DFT results

r2SCAN+rVV10 predicts that MgLiCsS₂ [#119] has a shear modulus of 20.3 GPa, a Young's modulus of 50.0 GPa, a Poisson ratio of 0.23, a density of 3.11 g/cm³, a hydrostatic bulk modulus of 30.5 GPa and a universal anisotropy index of 0.40.